First-principles data

With r2SCAN meta-GGA, we obtain for La2PtSi2 (C2/m) a cell volume per atom of 23 A^3/atom.